DFT results

* LiThAlSi₂ [I-4m2]: r²SCAN density of states at the Fermi level 0.32 per eV per atom
* AuAsO₄ [C2/c]: r²SCAN B_0 28 GPa
* Y2NiPtO6 [P21/c]: r²SCAN+U stiffness matrix element C44 88.8 GPa, stiffness matrix element C55 54.2 GPa, stiffness matrix element C66 93.0 GPa, stiffness matrix element C15 -5.9 GPa, stiffness matrix element C25 -6.7 GPa, stiffness matrix element C35 12.7 GPa
* La2Pd4GaAs3 [P-4m2]: HSE calculated band gap 0.0 eV